First-principles data

We ran r2SCAN meta-GGA on cubic ZrAuGa [F-43m, no. 216] and found that its lattice parameter along the a axis is 6.264 Å, its density ρ is 9.673 g/cm³, its ⟨d_NN⟩ is 2.712 Å and its minimum distance from Au to any other atom is 2.712 Å.